Relaxed structures from a DFT study of Zn on Ga's site at the Ga core of the Lomer edge dislocation in GaAs (F-43m)

They can include metastable forms and reference structures, such as a clean host or a free molecule. Learned potentials proposed many of the starting structures, and made any amorphous part.

The defect in the dipole's cell (As280Ga279Zn, charge +1), relaxed in r2SCAN:
560
Lattice="19.9079 -20.1493 -2.0116 19.9108 20.1493 1.9971 0 0 16.0337" pbc="T T T"
Ga 19.952 -18.007 -0.008
As 22.045 -16.567 -0.012
As 18.074 -16.516 -0.01
Ga 24.43 -12.279 -0.01
Ga 20.437 -12.249 -0.009
Ga 16.544 -12.145 -0.008
Ga 12.632 -11.986 -0.004
As 26.509 -10.88 -0.01
As 18.527 -10.753 -0.008
As 22.449 -10.81 -0.01
As 10.617 -10.68 -0.002
As 14.636 -10.681 -0.007
Ga 8.662 -6.688 0.014
Ga 12.576 -6.697 0.016
Ga 16.477 -6.558 -0.011
Ga 20.355 -6.474 -0.01
Ga 24.37 -6.467 -0.01
Ga 28.466 -6.377 -0.01
Ga 32.587 -6.377 -0.011
As 10.627 -5.342 0.013
As 6.763 -5.216 -0.001
As 14.473 -5.218 -0.006
As 18.337 -5.032 -0.008
As 22.305 -5.026 -0.008
As 26.35 -4.976 -0.009
As 34.702 -4.976 -0.011
As 30.526 -4.856 -0.01
Ga 9.401 -1.199 0.038
Ga 11.821 -1.198 0.042
Ga 5.565 -0.813 0.009
Ga 15.665 -0.812 0.005
Ga 1.548 -0.743 0.002
Ga 19.684 -0.742 -0.004
Ga 23.724 -0.702 -0.008
Ga 37.328 -0.702 -0.013
Ga 27.818 -0.625 -0.01
Ga 33.235 -0.625 -0.012
As 19.556 -19.406 1.996
Ga 18.292 -15.099 1.995
Ga 22.258 -15.141 1.994
As 20.327 -13.673 1.994
As 24.343 -13.733 1.994
As 16.476 -13.523 1.996
Ga 18.524 -9.358 1.995
Ga 22.45 -9.364 1.994
Ga 26.498 -9.389 1.994
Ga 30.526 -9.397 1.993
Ga 10.618 -9.347 2.008
Ga 14.631 -9.347 2.004
As 8.612 -8.029 2.012
As 12.629 -8.035 2.013
As 16.569 -7.929 1.995
As 20.464 -7.897 1.995
As 24.459 -7.926 1.994
As 28.51 -7.873 1.994
Ga 10.613 -4.04 2.01
Ga 6.853 -3.858 2.007
Ga 14.376 -3.856 1.999
Ga 18.154 -3.622 1.998
Ga 22.126 -3.596 1.997
Ga 26.219 -3.521 1.995
Ga 34.834 -3.522 1.993
Ga 30.527 -3.363 1.994
As 8.798 -2.506 2.014
As 12.43 -2.506 2.019
As 5.127 -2.21 2.006
As 16.104 -2.208 2.002
As 20.043 -2.147 1.999
As 24.055 -2.119 1.996
As 36.997 -2.12 1.991
As 28.222 -2.027 1.995
As 32.83 -2.027 1.992
Ga 8.186 1.926 2.011
Ga 13.042 1.925 2.013
Ga 4.058 2.099 2.003
Ga 17.174 2.099 2.001
Ga 21.19 2.142 1.997
Ga 25.129 2.2 1.997
Ga 35.925 2.2 1.99
Ga 28.794 2.676 1.994
Ga 32.26 2.676 1.992
As 10.615 3.118 2.004
As 6.239 3.475 2.002
As 14.992 3.473 2.004
As 19.096 3.582 1.999
As 23.068 3.632 1.997
As 26.77 3.926 1.995
As 34.283 3.927 1.991
As 30.527 4.273 1.994
Ga 8.6 7.726 2.001
Ga 12.634 7.725 2.001
Ga 16.712 7.869 2.001
Ga 20.706 7.9 1.999
Ga 24.601 8.005 1.996
Ga 28.514 8.163 1.996
As 10.617 9.248 2.001
As 14.634 9.269 2.001
As 18.694 9.337 2
As 22.617 9.396 1.998
As 26.51 9.47 1.995
Ga 24.669 13.592 1.994
Ga 16.775 13.682 1.999
Ga 20.789 13.675 1.997
As 18.839 15.123 1.998
As 22.809 15.116 1.997
Ga 19.951 -18.005 4.001
As 22.043 -16.563 3.999
As 18.073 -16.515 3.999
Ga 24.429 -12.277 3.998
Ga 16.549 -12.15 4.004
Ga 20.438 -12.249 3.999
Ga 12.634 -11.988 4.006
As 26.509 -10.879 3.998
As 18.529 -10.753 4
As 22.449 -10.809 3.998
As 10.617 -10.687 4.011
As 14.641 -10.689 4.007
Ga 8.636 -6.678 4.008
Ga 12.595 -6.679 4.005
Ga 16.494 -6.562 4
Ga 20.365 -6.475 4
Ga 24.376 -6.467 3.999
Ga 28.468 -6.376 3.999
Ga 32.585 -6.377 3.998
As 10.617 -5.361 4.014
As 6.732 -5.223 4.008
As 14.499 -5.221 4.003
As 18.351 -5.035 4.001
As 22.315 -5.027 4.001
As 26.355 -4.975 3.999
As 34.697 -4.976 3.997
As 30.526 -4.855 3.998
Ga 9.397 -1.224 4.014
Ga 11.829 -1.223 4.017
Ga 5.554 -0.817 4.01
Ga 15.675 -0.815 4.007
Ga 1.542 -0.742 4.009
Ga 19.69 -0.742 4.003
Ga 23.727 -0.701 4.001
Ga 37.325 -0.701 3.995
Ga 27.82 -0.625 3.999
Ga 33.234 -0.625 3.996
As 7.747 0.539 4.007
As 13.482 0.54 4.011
As 3.677 0.698 4.008
As 17.553 0.698 4.005
As 21.585 0.744 4.002
As 25.623 0.813 4.001
As 35.431 0.814 3.994
As 29.283 1.339 3.998
As 31.77 1.339 3.997
Ga 10.616 4.646 4.008
Ga 6.402 4.92 4.007
Ga 14.83 4.918 4.008
Ga 18.884 5.008 4.004
Ga 22.852 5.049 4.001
Ga 26.681 5.299 3.999
Ga 34.374 5.299 3.996
Ga 30.528 5.571 3.998
As 8.581 6.221 4.006
As 12.652 6.221 4.006
As 16.797 6.414 4.006
As 20.816 6.474 4.003
As 24.668 6.627 4
As 28.517 6.83 3.999
As 32.537 6.831 3.997
Ga 14.646 10.76 4.004
Ga 18.694 10.784 4.004
Ga 22.62 10.792 4.001
Ga 26.517 10.807 4.004
As 16.685 12.222 4.004
As 24.576 12.221 3.999
As 12.633 12.276 4.005
As 20.68 12.251 4.002
Ga 22.989 16.526 4.004
Ga 19.018 16.553 4.003
As 21.099 18.001 4.002
As 19.555 -19.405 6.005
Ga 18.294 -15.102 6.006
Ga 22.258 -15.139 6.004
As 20.327 -13.672 6.005
As 24.343 -13.731 6.002
As 16.478 -13.527 6.007
Ga 18.528 -9.36 6.004
Ga 22.452 -9.364 6.003
Ga 26.499 -9.389 6.003
Ga 30.525 -9.397 6.003
Ga 10.616 -9.337 6.009
Ga 14.627 -9.338 6.006
As 8.607 -8.021 6.01
As 12.625 -8.02 6.008
As 16.574 -7.931 6.006
As 20.467 -7.898 6.005
As 24.461 -7.927 6.003
As 28.511 -7.873 6.003
Ga 10.613 -4.027 6.009
Ga 6.845 -3.86 6.013
Ga 14.383 -3.859 6.006
Ga 18.158 -3.623 6.006
Ga 22.129 -3.596 6.005
Ga 26.22 -3.521 6.003
Ga 34.832 -3.522 6.001
Ga 30.527 -3.362 6.002
As 8.791 -2.508 6.008
As 12.437 -2.509 6.012
As 5.121 -2.211 6.012
As 16.108 -2.21 6.008
As 20.046 -2.147 6.007
As 24.057 -2.119 6.005
As 36.994 -2.119 5.999
As 28.223 -2.026 6.003
As 32.83 -2.026 6.001
Ga 8.183 1.923 6.008
Ga 13.043 1.924 6.011
Ga 4.054 2.104 6.011
Ga 17.176 2.103 6.008
Ga 21.191 2.144 6.006
Ga 25.129 2.2 6.005
Ga 35.925 2.201 5.998
Ga 28.793 2.676 6.003
Ga 32.26 2.675 6.001
As 10.616 3.117 6.01
As 6.239 3.476 6.008
As 14.991 3.473 6.012
As 19.098 3.584 6.009
As 23.069 3.634 6.006
As 26.77 3.926 6.003
As 34.283 3.926 6
As 30.527 4.272 6.002
Ga 8.6 7.727 6.01
Ga 12.634 7.727 6.009
Ga 16.712 7.869 6.009
Ga 20.704 7.899 6.007
Ga 24.596 8.001 6.006
Ga 28.511 8.161 6.006
As 10.617 9.249 6.01
As 14.633 9.269 6.009
As 18.693 9.337 6.009
As 22.615 9.395 6.005
As 26.505 9.463 6.007
Ga 24.649 13.586 6.007
Ga 16.769 13.681 6.009
Ga 20.778 13.674 6.008
As 18.828 15.122 6.007
As 22.791 15.112 6.006
Ga 19.952 -18.007 8.011
As 22.044 -16.565 8.009
As 18.074 -16.516 8.011
Ga 24.43 -12.278 8.008
Ga 20.437 -12.247 8.009
Ga 16.547 -12.148 8.009
Ga 12.633 -11.988 8.01
As 26.509 -10.879 8.007
As 18.527 -10.751 8.011
As 22.449 -10.809 8.008
As 10.616 -10.686 8.008
As 14.639 -10.687 8.007
Ga 8.634 -6.679 8.013
Ga 12.594 -6.678 8.01
Ga 16.493 -6.562 8.01
Ga 20.364 -6.474 8.009
Ga 24.375 -6.467 8.008
Ga 28.468 -6.376 8.007
Ga 32.584 -6.377 8.006
As 10.614 -5.361 8.005
As 6.731 -5.222 8.016
As 14.497 -5.222 8.011
As 18.35 -5.035 8.01
As 22.314 -5.027 8.009
As 26.354 -4.975 8.008
As 34.697 -4.976 8.006
As 30.526 -4.855 8.007
Ga 9.396 -1.222 8.004
Ga 11.829 -1.224 8.005
Ga 5.553 -0.816 8.013
Ga 15.674 -0.816 8.008
Ga 1.541 -0.742 8.016
Ga 19.69 -0.742 8.01
Ga 23.727 -0.701 8.009
Ga 37.325 -0.701 8.004
Ga 27.82 -0.625 8.008
Ga 33.234 -0.625 8.005
As 7.746 0.54 8.009
As 13.481 0.539 8.013
As 3.676 0.699 8.014
As 17.553 0.697 8.012
As 21.585 0.744 8.011
As 25.622 0.813 8.01
As 35.431 0.814 8.003
As 29.283 1.339 8.007
As 31.77 1.339 8.006
Ga 10.616 4.646 8.012
Ga 6.401 4.921 8.011
Ga 14.829 4.918 8.013
Ga 18.883 5.008 8.014
Ga 22.849 5.047 8.011
Ga 26.678 5.296 8.009
Ga 34.375 5.296 8.005
Ga 30.527 5.569 8.007
As 8.58 6.222 8.013
As 12.652 6.221 8.014
As 16.796 6.414 8.015
As 20.815 6.475 8.014
As 24.665 6.623 8.009
As 28.516 6.826 8.008
As 32.538 6.826 8.005
Ga 14.644 10.759 8.014
Ga 18.691 10.783 8.014
Ga 22.614 10.788 8.011
Ga 26.516 10.811 8.009
As 16.682 12.221 8.013
As 20.675 12.249 8.011
As 24.568 12.216 8.01
As 12.632 12.276 8.014
Ga 22.983 16.525 8.011
Ga 19.014 16.553 8.011
As 21.096 18.002 8.01
As 19.558 -19.408 10.015
Ga 18.291 -15.098 10.014
Ga 22.258 -15.139 10.012
As 20.326 -13.672 10.012
As 24.344 -13.733 10.011
As 16.475 -13.522 10.015
Ga 18.522 -9.356 10.015
Ga 22.449 -9.363 10.013
Ga 26.497 -9.389 10.012
Ga 30.525 -9.397 10.011
Ga 10.616 -9.347 10.01
Ga 14.628 -9.344 10.011
As 8.607 -8.032 10.007
As 12.624 -8.032 10.005
As 16.567 -7.927 10.017
As 20.462 -7.896 10.015
As 24.458 -7.926 10.013
As 28.51 -7.873 10.011
Ga 10.61 -4.039 10.009
Ga 6.851 -3.856 10.019
Ga 14.374 -3.857 10.013
Ga 18.152 -3.622 10.012
Ga 22.125 -3.596 10.013
Ga 26.219 -3.521 10.012
Ga 34.834 -3.521 10.01
Ga 30.527 -3.362 10.011
As 8.796 -2.504 10.002
As 12.428 -2.507 10.005
As 5.124 -2.208 10.017
As 16.102 -2.209 10.013
As 20.042 -2.147 10.014
As 24.054 -2.119 10.014
As 36.996 -2.12 10.008
As 28.222 -2.027 10.012
As 32.83 -2.027 10.01
Ga 8.183 1.928 10.006
Ga 13.039 1.924 10.009
Ga 4.056 2.101 10.018
Ga 17.173 2.098 10.016
Ga 21.189 2.142 10.016
Ga 25.128 2.199 10.015
Ga 35.925 2.2 10.008
Ga 28.793 2.675 10.012
Ga 32.26 2.675 10.01
As 10.613 3.118 10.015
As 6.237 3.478 10.015
As 14.99 3.471 10.02
As 19.095 3.581 10.02
As 23.067 3.633 10.018
As 26.769 3.926 10.014
As 34.283 3.926 10.01
As 30.526 4.271 10.012
Ga 8.6 7.726 10.018
Ga 12.634 7.726 10.019
Ga 16.711 7.869 10.019
Ga 20.704 7.9 10.018
Ga 24.595 8.001 10.013
Ga 28.51 8.161 10.01
As 10.617 9.248 10.018
As 14.632 9.269 10.018
As 18.692 9.337 10.019
As 22.614 9.396 10.017
As 26.503 9.462 10.01
Ga 24.648 13.586 10.015
Ga 16.768 13.681 10.017
Ga 20.777 13.673 10.016
As 18.828 15.122 10.015
As 22.79 15.112 10.015
Ga 19.952 -18.005 12.018
As 22.044 -16.564 12.016
As 18.074 -16.515 12.017
Ga 24.429 -12.279 12.016
Ga 20.437 -12.248 12.017
Ga 16.543 -12.145 12.02
Ga 12.631 -11.986 12.02
As 26.509 -10.88 12.015
As 18.526 -10.753 12.018
As 22.448 -10.81 12.016
As 10.617 -10.679 12.021
As 14.635 -10.68 12.02
Ga 8.656 -6.692 12.003
Ga 12.569 -6.693 12.002
Ga 16.473 -6.557 12.022
Ga 20.353 -6.473 12.019
Ga 24.369 -6.466 12.017
Ga 28.466 -6.376 12.016
Ga 32.586 -6.377 12.015
As 10.615 -5.342 12.007
As 6.759 -5.217 12.025
As 14.469 -5.217 12.02
As 18.333 -5.031 12.019
As 22.304 -5.025 12.018
As 26.35 -4.975 12.016
As 34.701 -4.976 12.014
As 30.526 -4.856 12.014
Ga 9.395 -1.195 11.981
Ga 11.816 -1.201 11.979
Ga 5.562 -0.811 12.016
Ga 15.663 -0.813 12.009
Ga 1.547 -0.742 12.023
Ga 19.683 -0.742 12.017
Ga 23.724 -0.702 12.018
Ga 37.328 -0.702 12.012
Ga 27.818 -0.626 12.017
Ga 33.235 -0.625 12.014
As 13.491 0.544 12.02
As 7.733 0.555 12.012
As 3.678 0.696 12.026
As 17.551 0.692 12.025
As 21.582 0.741 12.021
As 25.621 0.811 12.02
As 35.432 0.812 12.012
As 29.283 1.338 12.016
As 31.77 1.338 12.015
Ga 10.616 4.643 12.021
Ga 6.402 4.918 12.021
Ga 14.828 4.915 12.022
Ga 18.883 5.009 12.022
Ga 22.851 5.05 12.021
Ga 26.68 5.299 12.017
Ga 34.373 5.299 12.013
Ga 30.527 5.571 12.015
As 8.581 6.22 12.022
As 12.651 6.219 12.023
As 16.795 6.413 12.023
As 20.815 6.475 12.022
As 24.667 6.627 12.019
As 28.517 6.831 12.016
As 32.537 6.831 12.013
Ga 14.645 10.759 12.023
Ga 18.693 10.784 12.022
Ga 22.619 10.791 12.021
Ga 26.513 10.805 12.013
As 16.684 12.221 12.022
As 24.574 12.22 12.021
As 12.633 12.276 12.022
As 20.678 12.251 12.021
Ga 22.987 16.526 12.018
Ga 19.017 16.553 12.019
As 21.098 18.002 12.018
As 19.558 -19.408 14.02
Ga 18.292 -15.099 14.021
Ga 22.258 -15.14 14.02
As 20.326 -13.673 14.02
As 24.345 -13.733 14.019
As 16.475 -13.523 14.023
Ga 18.522 -9.359 14.022
Ga 22.448 -9.364 14.02
Ga 26.497 -9.39 14.02
Ga 30.526 -9.397 14.019
Ga 10.617 -9.341 14.026
Ga 14.618 -9.334 14.023
As 8.621 -8.007 14.027
As 12.617 -8.009 14.025
As 16.566 -7.929 14.022
As 20.461 -7.897 14.021
As 24.458 -7.927 14.02
As 28.51 -7.873 14.02
Zn 10.599 -4.145 14.026
Ga 6.967 -3.866 14.029
Ga 14.253 -3.868 14.023
Ga 18.096 -3.626 14.023
Ga 22.1 -3.596 14.022
Ga 26.21 -3.522 14.02
Ga 34.842 -3.522 14.018
Ga 30.527 -3.365 14.019
As 8.895 -2.446 14.024
As 12.327 -2.448 14.029
As 5.208 -2.209 14.028
As 16.016 -2.208 14.024
As 19.999 -2.149 14.023
As 24.037 -2.121 14.022
As 37.012 -2.122 14.016
As 28.217 -2.028 14.02
As 32.835 -2.028 14.018
Ga 8.185 1.921 14.026
Ga 13.041 1.919 14.027
Ga 4.056 2.102 14.028
Ga 17.174 2.101 14.025
Ga 21.19 2.144 14.023
Ga 25.129 2.2 14.023
Ga 35.924 2.201 14.016
Ga 28.793 2.676 14.02
Ga 32.26 2.676 14.018
As 10.614 3.114 14.027
As 6.24 3.474 14.026
As 14.99 3.47 14.028
As 19.096 3.583 14.026
As 23.068 3.633 14.024
As 26.77 3.927 14.021
As 34.282 3.927 14.017
As 30.527 4.272 14.019
Ga 8.6 7.725 14.027
Ga 12.634 7.725 14.027
Ga 16.712 7.868 14.026
Ga 20.706 7.899 14.025
Ga 24.6 8.005 14.024
Ga 28.513 8.164 14.02
As 10.617 9.248 14.027
As 14.633 9.268 14.026
As 18.693 9.337 14.026
As 22.616 9.396 14.024
As 26.509 9.469 14.023
Ga 24.666 13.591 14.026
Ga 16.773 13.681 14.026
Ga 20.787 13.674 14.026
As 18.837 15.123 14.024
As 22.806 15.116 14.024
As 7.737 0.55 16.036
As 13.493 0.549 16.04
As 3.68 0.694 16.029
As 17.552 0.694 16.027
As 21.583 0.741 16.026
As 25.621 0.812 16.026
As 35.432 0.813 16.019
As 29.283 1.338 16.024
As 31.77 1.338 16.022
Ga 10.616 4.643 16.032
Ga 6.403 4.918 16.032
Ga 14.828 4.915 16.032
Ga 18.883 5.008 16.03
Ga 22.852 5.05 16.028
Ga 26.681 5.299 16.025
Ga 34.373 5.299 16.021
Ga 30.528 5.571 16.023
As 8.581 6.22 16.031
As 12.652 6.219 16.031
As 16.796 6.413 16.031
As 20.816 6.475 16.029
As 24.668 6.627 16.026
As 28.518 6.831 16.025
As 32.537 6.831 16.022
Ga 14.646 10.759 16.03
Ga 18.695 10.783 16.03
Ga 22.622 10.79 16.028
Ga 26.527 10.817 16.026
As 16.686 12.221 16.03
As 24.578 12.22 16.027
As 12.633 12.275 16.03
As 20.682 12.25 16.029
Ga 23.041 16.523 16.027
Ga 19.041 16.553 16.028
As 21.139 17.999 16.026
